Simulation summary

## clean (110) surface of tungsten, reaction HfCp2Me2 → Hf(C5H5)2Me* + Me* (HfCp2Me2 = bis(cyclopentadienyl)dimethylhafnium) at a full inhibitor layer of butanethiol (bound by BuSH → C4H9S* + ½ H2; 6.1 per nm²), less one molecule per cell,, 1.48 nm² supercell, gas pressure 10 Pa
transition-state theory on optB88-vdW//r²SCAN+rVV10 results
remark: not checked against measurements; from a constrained structure, not a true saddle; the final products' energy is unknown; the reference layer relaxed to a lower form; with estimated vibrations
log10(net TOF / s⁻¹) at 150 °C, without competing reactions: -46.3
log10(net TOF / s⁻¹) at 250 °C, without competing reactions: -38.2
log10(net TOF / s⁻¹) at 350 °C, without competing reactions: -32.7

## amorphous HfO2 with 6.7 F per nm², reaction [C6H7N]* + HfCl4 → [C6H7N]·HfCl4 at a full inhibitor layer of aniline (bound by aniline → aniline*; 3.3 per nm²), less one molecule per cell,, 1.19 nm² cell
r²SCAN+rVV10 results
remark: not checked against measurements; one patch of a glass that a learned potential made; the slab has a lower form
transition-state energy relative to the separated reactants: -0.18 eV
activation energy Ea referenced to the adsorbed state: 1.19 eV
final-state energy with products adsorbed, relative to reactants at infinite separation: -0.61 eV
net reaction energy with reactants and products at infinite separation: 0.64 eV